Compound & Symmetry & Theory & Mean energy for a set of vacant lattice sites [eV] \\
\hline
cubic La$_{4}$Mg$_{3}$In & #229 & DFT-r2SCAN & 1.38 \\
monoclinic Ca$_{2}$AgSi$_{2}$ & #12 & DFT-r2SCAN & 1.52 \\
Pt5TlSi & P4/mmm & DFT-r2SCAN & 0.42 \\
GdNi2Al & P63/mmc & DFT-r2SCAN & 1.80 \\
hexagonal Dy$_{2}$MnIr$_{3}$ & #194 & DFT-r2SCAN & 1.91 \\
MnCo & Pm-3m & DFT-r2SCAN & 2.39 \\
Fe3Pd4 & I4/mmm & DFT-r2SCAN & 1.29 \\
GdCuSb2 & P4/nmm & DFT-r2SCAN & 0.69 \\